First-principles data

Calculations on AgHg2InSe4 in I-42m (biaxially strained by -3% in the (001) plane, cell otherwise fixed) with r2SCAN yield an energy relative to the unstrained cell of 18.62 meV/atom and a mean in-plane stress, positive in tension of -3.696 GPa. Calculations on Fe2NiPt5 in I4/mmm ((001) plane strained biaxially by -1.2%) with EAM (force field) yield an energy relative to the unstrained cell of 2.533 meV/atom and a mean in-plane stress, positive in tension of -2.571 GPa. Calculations on zinc blende CdTe (under +3.38% shear between [001] and [110]) with SCAN yield an energy relative to the unstrained cell of 2.314 meV/atom and a shear stress of 0.669 GPa. With LDA, we obtain for FNa3Te in Pm-3m (+3.6% [111] uniaxial strain) an energy relative to the unstrained cell of 4.075 meV/atom and a uniaxial stress, positive in tension of 1.978 GPa. With PBEsol, we obtain for Cd3STe4Zn2 in Cm ((010) plane strained biaxially by -1.2%) an energy relative to the unstrained cell of 2.193 meV/atom and a mean in-plane stress, positive in tension of -0.995 GPa. With r2SCAN, we obtain for Al2Se2Te in I41md (-3% uniaxial strain along [100]) an energy relative to the unstrained cell of 4.995 meV/atom and a uniaxial stress, positive in tension of -1.859 GPa. With OFR2, we obtain for BaCaIn2Al2Te8 in P422 (-3% biaxial strain in the (001) plane) an energy relative to the unstrained cell of 12.05 meV/atom and a mean in-plane stress, positive in tension of -1.834 GPa. Calculations on BiF6Ga in R-3 ((11-20) plane strained biaxially by -0.5%) with PBEsol yield an energy relative to the unstrained cell of 0.135 meV/atom and a mean in-plane stress, positive in tension of -0.284 GPa.